α-Al2O3 [R-3c], C on O's site next to interstitial Cu, charge -1 by r²SCAN → QTAIM charge of a single O atom 2.8 Å away from the defect centre -1.69 e, QTAIM charge of a single O atom 2.9 Å away from the defect centre -1.69 e, QTAIM charge of a single Al atom 2.9 Å away from the defect centre 2.50 e, QTAIM charge of a single Al atom 3.1 Å away from the defect centre 2.52 e, QTAIM charge of a single O atom 3.1 Å away from the defect centre -1.66 e, QTAIM charge of a single O atom 3.4 Å away from the defect centre -1.69 e
hydroxylated wurtzite ZnO(0001), with 5.6 bridging OH per nm², O atom (bonded to H and C, and to Zn of the surface; donating an H bond to O) of intact adsorbed hexafluoroacetylacetone (enol), coverage 0.92 per nm² by r2SCAN on r2SCAN+rVV10 geometries (remark: the slab has an unscreened polarization field; a bond of the surface opens) → ground-state QTAIM charge of O -1.20 e, atoms-in-molecules (AIM) charge on O with the core vacancy present and its charge counted -0.78 e, number of electrons gained by the adsorbate on core-hole formation from Bader analysis, which overestimates the charge transfer 0.27
α-cristobalite SiO2(101) with 4.9 OCH3 per nm², O atom (in HO2; bonded to O, and to C of the surface) of reacted O2 (turned into HO2 (with H from the slab, on C)), coverage 0.61 per nm² by r2SCAN on r2SCAN+rVV10 geometries (remark: other products may be lower; less sure, as electrons probably drifted into a level that the hole pulls down) → atoms-in-molecules (AIM) charge on O with the core vacancy present and its charge counted -0.31 e, number of electrons gained by the adsorbate on core-hole formation from Bader analysis, which overestimates the charge transfer 0.35
monoclinic ZrO2 [P21/c], Ta on Zr's site next to a vacancy of Zr, charge -3 by r²SCAN → QTAIM charge of a single O atom 1.3 Å away from the defect centre -1.14 e, QTAIM charge of a single O atom 1.4 Å away from the defect centre -1.15 e, QTAIM charge of a single O atom 2.5 Å away from the defect centre -1.27 e, QTAIM charge of a single O atom 2.6 Å away from the defect centre -1.19 e, QTAIM charge of a single O atom 2.7 Å away from the defect centre -1.36 e, QTAIM charge of a single O atom 2.8 Å away from the defect centre -1.27 e